FePd [R-3m], (10-10) surface, 4.7 Å film
functional: PBE
work function φ: 4.58 eV

Sr2PdO3 [Immm], (010) surface, 7.9 Å film
functional: PBEsol
surface formation energy: 1.18 J m⁻²